First-principles data

Formula; System; Theory; Remark; XPS chemical shift of Ru 3d5/2 from the substrate component [eV]
bare RuAl(110); "surface Ru atom (bonded to 6 Al and 4 Ru, and to Al of the adsorbate; level with the adsorbate-free surface's top heavy atom) beside intact adsorbed AlHMe2, coverage 1.00 per nm²"; PBEsol ΔSCF on r2SCAN+rVV10 geometries; "its lab check passed, but had no case like this; partly dissociated, with a bond stretched by over 18%; at best metastable, as a reacted form is lower"; -0.12